DFT results

compound; symmetry; system; functional; remark; result
YAl; -; (001) slab, about 11 Å thick; HSE; -; computed band gap 0.0 eV
ordered Ga0.5Al0.5N; -; (010) slab, about 8 Å thick, with B for the outermost Ga; TASK; -; electron affinity 2.7 eV
BaRu2O8; C2/m, monoclinic; (1 1 0) slab, 14.1 Å film; HSE; doubtful; electron affinity 6.1 eV
Na2CdSnS4; I-4, tetragonal; substitutional strontium on the sodium site (Sr_Na) (site 2 of 2), 1 in 8; DFT-LDA; -; "computed largest energy gap near the Fermi level 1.559 eV; computed occupied-unoccupied gap 0.000 eV"
Ag3NbS2Se2; Cmm2, orthorhombic; substitutional molybdenum on the niobium site (Mo_Nb), 1 in 4; r²SCAN; -; "total magnetization of the cell 0.999 Bohr magnetons; largest on-site spin moment 0.809 Bohr magnetons"
IrPt2; -; (10-10) slab, about 12 Å thick ({211} on the underlying cubic axes), with Pd for the outermost Pt; HSE; -; computed band gap 0.0 eV
TiTaW; P3m1; (11-20) surface, 11.3 Å film; SevenNet-0 (machine-learned potential); -; E_surf 2.5 J/m^2
alpha-quartz germanium(IV) oxide; -; substitutional bismuth on the germanium site (Bi_Ge), 1 in 9; MACE-MPA-0 (machine-learned potential); -; ΔE_sub 2.8 eV
Ca5Zn3; Fmmm, orthorhombic; substitutional silver on the zinc site (Ag_Zn) (site 2 of 3), 1 in 12; r²SCAN+SOC; doubtful: it includes the strain energy of another functional's geometry; ΔE_sub -0.2 eV
BaCu2O2; I41/amd, tetragonal; substitutional cobalt on the copper site (Co_Cu), 1 in 12; vdW-DF; -; "computed largest energy gap near the Fermi level 0.792 eV; computed occupied-unoccupied gap 0.792 eV"
Cs2PtF4Cl2; I4/mmm; (100) surface, 13.9 Å film; HSE; -; electron affinity 4.1 eV
Ti3Pd4In2; P-3m1, trigonal; -; MACE-MPA-0 (machine-learned potential); -; "elastic modulus C44 28.11 GPa; Poisson's ratio ν_H in the Hill approximation 0.391; longitudinal sound velocity v_l (polycrystalline) 4.282 km s⁻¹; polycrystalline transverse sound velocity 1.811 km s⁻¹; Debye temperature Θ_D from the average sound velocity 238.2 K"
CrPd3Au; C2/c; (001) surface, 6.8 Å film; r²SCAN; not the ground state; "DOS within ~0.2 eV of E_F 0.992 states/eV per atom; spin polarisation near the Fermi level 59.80 %; largest on-site spin moment 3.775 Bohr magnetons"
LaCuNiGe2; I-4m2, tetragonal; (1 0 0) slab, 8.3 Å film; SG4; doubtful; DOS within ~0.2 eV of E_F 0.718 states/eV per atom
ScTi4Rh5; P4/mmm, tetragonal; (1 0 1) slab, 11.7 Å film; r²SCAN+SOC; -; WF 3.7 eV
Co2AgCu3; P3m1, trigonal; -; GGA-PBEsol; -; "DOS within ~0.4 eV of E_F 0.560 states/eV per atom; spin polarisation near the Fermi level -40.07 %; largest on-site spin moment 1.684 Bohr magnetons"